First-principles data

amorphous-phase InGaZnO4, O atom (of a hydroxyl; neighbours Ga at 2.15 Å (which has 3 O), In at 2.30 Å (5 O), In at 2.40 Å (6 O); H at 0.973 Å; 0.97 Å from the defect) at interstitial H (charge -1; as a hydroxyl; nearest metals In at 2.5 Å, Ga at 2.6 Å, Ga at 2.7 Å, In at 2.8 Å and Ga at 2.9 Å) by HSE06 ΔSCF on r2SCAN geometries (remark: a learned potential made the glass; metals trap two of the electrons, and in HSE06 such forms are almost never as stable as charge +1; without the cell's charged background, about 0.2 eV higher per unit of positive charge) => O 1s core-level binding energy shift relative to the O average in the defect-free film 1.64 eV